Simulation summary

A vanadium-on-Si substitution paired with a C self-interstitial in 4H-silicon carbide (4H polytype, charge +2, spin 1/2, on the quasi-cubic site of Si, about Cs symmetry, nucleus: C with 3 Si at 1.86 to 1.91 Å and 1 V at 1.89 Å, 1.89 Å from the atom with the most spin, mean of 2 alike) was studied in HSE06, where its ¹³C Fermi contact term a equals -7.04 MHz, its dipolar part of the ¹³C hyperfine interaction, (A∥ − A_iso)/2 equals 4.88 MHz, its N↑ − N↓ in the atom's Voronoi cell equals 0.024 electrons, its s-projected spin magnetization within the atom's PAW sphere equals -0.001 electrons and its PAW-sphere p spin population of the atom equals 0.007 electrons.
Within r2SCAN+rVV10, the band of the C-H stretch of CH3 bonded to N (the 3rd highest in wavenumber of 5 such; one mode per cell) at the reacting site after the step Hf(NMe2)4 → Hf(NMe2)3* + NMe2* on adsorbate-free Ru(0001) (cell area 1.0 nm²) (remark: not checked against measurements; the product may have lower forms) is found to have an IIR per cell (E ⊥ surface) of 0.6 km/mol.
Bi migration by the vacancy mechanism in TiSi2 (space group Cmcm) (on Si's site, paired with a vacancy of Si, axes a < c < b) was studied in PBEsol on r2SCAN geometries (remark: not checked against measurements; activation energies built on it missed their lab check), where its Em in the (010) plane equals 1.22 eV, its upper-bound activation energy for migration in three dimensions equals 2.86 eV and its peak energy of the highest impurity–vacancy exchange step, measured from the most strongly bound impurity–vacancy pair equals 0.45 eV.
the breaking of the Si-N bond in a cluster model of SiCN, SiF3-N(CH3)SiH3, on reaction with OH⁻ in the aqueous phase (3 additional explicit water molecules, 1 M etchant, associative mechanism) was studied in DLPNO-CCSD(T)/CBS//B3LYP-D4 plus ωB97M-V/SMD solvation (remark: this method missed its lab check; ωB97M-V's Si-N barriers are far below those from measured etch rates), where its ΔG‡ at 25 °C (maximum rise in G from the reactants or any prior minimum) equals 48.8 kJ/mol and its lg(k/s⁻¹) per bond from Eyring theory at 25 °C and c(etchant) = 1 mol/L equals 4.2.
Within HSE06-D3(BJ)//r2SCAN+rVV10, the reaction OH* + AcOH → OAc* + H2O (surface group's replacement) on hydroxylated hexagonal La2O3(0001), with 10.0 OH per nm² (1.20 nm² cell) (remark: not checked against measurements) is found to have a best-site reaction energy including product desorption, from separated reactants to separated products (best of the sites found) of -1.01 eV.
Within HSE06, near-interface Zn_Hf in an a-HfO2/a-In3GaZn2O8 stack (2.0 Å deep in the a-HfO2 layer measured from interface 1, bonded to 8 O) (remark: one site in one model; a metastable level; involves a charge at which the stack's own anions bond to each other; not converged with the cell's size; this method missed its lab check; includes rebonding) is found to have a ΔQ between the relaxed geometries of charge states +2 and +1 of 13.5 amu^½ Å.
CH3OH* → CH3O* + H* on Cp-precovered Rh(211) (1.7 Cp/nm²) (surface cell area 1.78 nm²) was studied in optB88-vdW//rev-vdW-DF2 (remark: the same calculation in rev-vdW-DF2 missed its lab check on clean surfaces' barriers; the search may have missed a lower arrangement of the layer), where its transition-state energy relative to the adsorbed reactant equals 0.62 eV and its reverse activation barrier from the separately adsorbed products equals 1.22 eV.
gaseous ScCl (name: scandium monochloride) was studied in binary-encounter-Bethe (BEB) theory on Hartree-Fock orbitals with an ωB97M-V threshold (remark: not checked against measurements; its ionization threshold is unsure; a ground state's spin is unsure; spin-contaminated), where its total EI cross section (10 eV) equals 1.47 Å².
Within PBEsol on HSE06 geometries, an Ag-on-Zn substitution paired with an O vacancy defect in B4 zinc(II) oxide (charge state 0, total spin 1/2, point group approx. Cs) (remark: this charge is never the stable one) is found to have a spin population summed over all Ag atoms of 0.15 electrons, a spin population summed over all O atoms of 0.46 electrons and a spin population summed over all Zn atoms of 0.38 electrons.
the transition state of the gas-phase protolysis WOCl4 + HN(CH3)2 → WO(N(CH3)2)Cl3 + HCl (singlet path) was studied in ωB97X-D3(BJ), where its distance between the H and Cl atoms of the bond being made equals 1.43 Å and its BO_Mayer(H–Cl) of the forming bond equals 0.69.
Within HSE06, an In-on-Hf substitution paired with interstitial H in monoclinic hafnia (space group #14) (minimum-energy configuration at every charge state) (remark: not checked against measurements) is found to have a ΔE^f (q = 0, hydrostatic, ΔV/V0 = -1.5%) of 74 meV, a ΔE^f (q = 0, hydrostatic, ΔV/V0 = +1.5%) of -83 meV, a change in defect formation energy at -2% biaxial strain in the (001) plane for charge state 0 of 169 meV, a change in defect formation energy at +2% biaxial strain in the (001) plane for charge state 0 of -166 meV, a formation energy change ΔE_form of the defect in charge state 0 (uniaxial stress ∥ [100], -1% strain) of 32 meV and a formation energy change ΔE_form of the defect in charge state 0 (uniaxial stress ∥ [100], +1% strain) of -37 meV.
Within LAK on r2SCAN geometries, an In atom (bonded to 5 O at 2.06 to 2.20 Å) in amorphous indium gallium oxide with an atomic In:Ga ratio of 3:1 (quenched, defect-free, sample ID 7) (remark: such values missed their lab check, which had only other elements; a learned potential made the glass) is found to have a ¹¹⁵In quadrupolar coupling constant C_Q of -158 MHz.